Simulation summary

[r2SCAN] Mn3Al2Ge(100) slab (Cmmm, no. 65): surface energy = 1.4 J/m²
[r2SCAN] BiRhTe(210) slab (P213, no. 198): surface energy = 1.0 J/m²
[r2SCAN] TaWSi4(101) slab (P4/mmm, no. 123): surface energy = 2.2 J/m²
[r2SCAN] Fe7RhSe16(3-1-21) slab (R-3, no. 148), ISPIN = 1: surface energy = 1.1 J/m²
[r2SCAN] TbAg4Cd(311) slab (F-43m, no. 216): surface energy = 1.1 J/m²
[r2SCAN+rVV10] Y2ThN(013) slab (Immm, no. 71): surface energy = 1.2 J/m²
[r2SCAN] Ac(11-22) slab (P63/mmc, no. 194): surface energy = 0.7 J/m²
[r2SCAN] PdAu6 (R-3m), (10-17) surface: surface energy = 1.0 J/m²
[r2SCAN] BaAlBO4(001) slab (Cm, no. 8) (remark: may be polar): surface energy = 1.1 J/m²
[r2SCAN] Ag2TeO4(001) slab (C2/c, no. 15): surface energy = 0.6 J/m²
[r2SCAN] Mo2OsB2(031) slab (Pnnm, no. 58): surface energy = 2.8 J/m²
[r2SCAN] Rb2NaYCl6(111) slab (Fm-3m, no. 225) (remark: perhaps lowered by a distortion): surface energy = 0.2 J/m²
[r2SCAN] pyrite-type MgTe2(201) slab: surface energy = 0.4 J/m²
[r2SCAN] Ta11VN12(10-10) slab (R32, no. 155): surface energy = 3.4 J/m²
[PBEsol] SnGe2Si (I-42d), (112) surface (remark: may be polar): surface energy = 1.0 J/m²
[r2SCAN] Pb16FeZr15O48(010) slab (P1, no. 1) (remark: may be polar): surface energy = 1.0 J/m²
[r2SCAN+rVV10] ZrCoP (Pnma), (013) surface, no spin: surface energy = 2.4 J/m²
[r2SCAN+rVV10] SrAlGeH(01-12) slab (P3m1, no. 156) (remark: may be polar): surface energy = 1.1 J/m²
[r2SCAN] mu-Mo6Co7(0001) slab: surface energy = 2.9 J/m²
[r2SCAN+rVV10] CsLaZnTe3(130) slab (Cmcm, no. 63): surface energy = 0.3 J/m²
[r2SCAN+rVV10] Ta2Cr3Si(10-12) slab (P63/mmc, no. 194), ISPIN = 1: surface energy = 3.8 J/m²
[r2SCAN+rVV10] HfZr4O(010) slab (C2/c, no. 15): surface energy = 2.1 J/m²
[r2SCAN] Cu2MgSiTe4(101) slab (I-42m, no. 121): surface energy = 0.4 J/m²
[r2SCAN] ZrBi(010) slab (Cmcm, no. 63): surface energy = 0.7 J/m²